Simulation summary

a-Ga-Zn-O (cation ratio Ga:Zn = 1:2), O atom (of those within 4 Å) whose 1s level changes most at an O vacancy (charge +2) by r²SCAN with a full core hole (remark: such values missed their lab check; a learned potential made the glass; most sites include a lasting rearrangement of the glass) -> site-averaged oxygen K-edge X-ray absorption centroid shift (6 sites bonded to 1 gallium and 2 zinc atoms, each referenced to the same atom without the defect) -0.07 eV, site-averaged oxygen K-edge X-ray absorption centroid shift (10 sites bonded to 1 gallium and 3 zinc atoms, each referenced to the same atom without the defect) -0.14 eV